## PbCdSSe (Pmm2)
GLLB-SC results
remark: doubtful
hole effective mass (harmonic mean over directions): 0.811 m_0

## wolfram (Fm3̄m)
DFT (PBEsol) results
theoretical density: 19.07 g/cm³
nearest-neighbor distance averaged over all atoms: 2.829 Å
a-axis lattice constant: 4.000 Å
average distance from the W site to its 12 nearest neighbors: 2.829 Å
measured: W (cubic, Im-3m): density 19.3 g/cm³; W (γ (fcc, A1), Fm-3m): a = 4.13 Å (film, 298 K)

## B₂NAs (C2/m), -3% equibiaxial strain in (001)
vdW-DF-C09 results
mean density of states in a window of roughly ±0.2 eV centred on E_F: 0.111 states/eV per atom

## Ti₂W₂C₃Si (P3̄m1), applied [112̄0]–[11̄00] shear of +3.6%
r2SCAN meta-GGA results
nearest-neighbor distance averaged over all atoms: 2.178 Å
minimum first-shell distance around Si: 2.573 Å
longest Si–neighbour distance in the first coordination sphere: 2.673 Å